1. bare NiSi(010), in the setting Pnma, whose b is the shortest axis, C atom (in C2H3O; bonded to 3 H and C) of reacted acetic acid (split into C2H3O (on Ni and Si) and OH (on Si)), coverage 0.89 per nm²: r2SCAN on r2SCAN+rVV10 geometries (remark: the thin slab distorts; the surface is metastable, as it has a lower form; other products may be lower) Bader charge of C (ground state) -0.04 e, Bader charge of C (with the core hole, counting its charge) -1.10 e, adsorbate's gain of Bader electrons with the core hole (which overstates the charge transfer) 0.59